Simulation summary

Within SCAN, orthorhombic VMoP2 in Imm2 is found to have a density of states N(E) averaged over approximately EF ± 0.2 eV of 0.506 states/eV per atom and a mean carrier speed at the Fermi energy of 3.844 10⁵ m/s.
tetragonal Ga2FeTe4 in P-42m (+2% isotropic strain within the (001) plane) was studied in r²SCAN (remark: not the ground state), where its density of states N(E) averaged over approximately EF ± 0.2 eV equals 0.039 states/eV per atom, its DOS spin polarization near EF equals -34.05 % and its maximum local spin moment equals 3.257 μB.